Q: What does B3LYP-D4/C-PCM give for aqueous-phase scission of the scandium–oxygen bond in ScCl₂(H₂O)-OSc(OH)₂(H₂O) (a molecular model for Sc₂O₃) by H₂O₂ (whose oxygen–oxygen bond stays intact) (3 further explicit waters, etchant at 1 mol/L, a path on which the metal first binds the new group) (remark: this method missed its lab check; the metal has fewer neighbors than in many solids, so may react far more easily than its film; the metal may hold too few waters; ωB97M-V's barriers on metals are below measured ones; forms with a further bridge, which can be much lower, were left out)?
A: The increase in Gibbs energy at 25 °C across the pair of points setting the barrier in ωB97M-V is 47.7 kJ mol⁻¹.

Task: estimate the B3LYP-D4/C-PCM result for the aqueous cleavage of the Si-O bond of Si(OSiH3)(OH)F-OSiH3 (a cluster model of SiO2) by H2PO4⁻ (3 further explicit waters, etchant at 1 mol/L, associative path) (remark: this method missed its lab check).
Answer: increase in Gibbs energy at 25 °C across the pair of points setting the barrier in ωB97M-V 42.2 kJ mol⁻¹

Task: estimate the B3LYP-D4/C-PCM result for the wet-etch reaction in which liquid water breaks the Ge-Ge bond of germanium modeled as a Ge(GeH₃)(OH)F-GeH₃ cluster (3 further explicit waters, in pure water, associative path) (remark: this method missed its lab check; ωB97M-V's barriers for Ge and SiGe are far above those from measured etch rates).
Answer: increase in Gibbs energy at 25 °C across the pair of points setting the barrier in ωB97M-V 147.6 kJ mol⁻¹

Task: estimate the B3LYP-D4/C-PCM result for the aqueous cleavage of the Si-O bond of Si(OSi(OH)3)F2-OSi(OH)3 (a cluster model of SiO2) by HF2⁻ (3 further explicit waters, etchant at 1 mol/L, associative path) (remark: this method missed its lab check).
Answer: increase in Gibbs energy at 25 °C across the pair of points setting the barrier in ωB97M-V 27.7 kJ mol⁻¹

Q: What does B3LYP-D4/C-PCM give for aqueous-phase Zr–O bond scission in the ZrO₂ cluster model Zr(OH)₃-OZr(OH)₃ by HO₂⁻ without O–O cleavage in the anion (3 further explicit waters, etchant at 1 mol/L, a path on which the metal first binds the new group) (remark: this method missed its lab check; the metal has fewer neighbors than in many solids, so may react far more easily than its film; the metal may hold too few waters; ωB97M-V's barriers on metals are below measured ones; forms with a further bridge, which can be much lower, were left out)?
A: The increase in Gibbs energy at 25 °C across the pair of points setting the barrier in ωB97M-V is 26.3 kJ mol⁻¹.

Task: estimate the B3LYP-D4/C-PCM result for the aqueous WO₂(OH)-OWO₂OH + F⁻ reaction (W–O cleavage, WO₃ cluster model) (1 further explicit water, etchant at 1 mol/L, a path on which the metal first binds the new group) (remark: this method missed its lab check; rough, as its top isn't a saddle; the metal has fewer neighbors than in many solids, so may react far more easily than its film; the metal may hold too few waters; with so few waters the barrier may be far off; ωB97M-V's barriers on metals are below measured ones; forms with a further bridge, which can be much lower, were left out).
Answer: increase in Gibbs energy at 25 °C across the pair of points setting the barrier in ωB97M-V 30.0 kJ mol⁻¹

Q: What does B3LYP-D4/C-PCM give for Si-O scission by OH⁻(aq) in Si(OH)₃-OSn(OH)₃ (Sn silicate cluster) (3 further explicit waters, etchant at 1 mol/L, associative path) (remark: this method missed its lab check; the metal has fewer neighbors than in many solids, so may react far more easily than its film; the metal may hold too few waters; forms with a further bridge, which can be much lower, were left out)?
A: The increase in Gibbs energy at 25 °C across the pair of points setting the barrier in ωB97M-V is 89.7 kJ mol⁻¹.

Task: estimate the B3LYP-D4/C-PCM result for the Si(OSiH₃)(OH)F-OSiH₃ + OH⁻ + N(CH₃)₄⁺ reaction (aqueous, Si-O cleavage, SiO₂ cluster model) (3 further explicit waters, etchant at 1 mol/L, its parts already together, associative path) (remark: this method missed its lab check).
Answer: increase in Gibbs energy at 25 °C across the pair of points setting the barrier in ωB97M-V 73.7 kJ mol⁻¹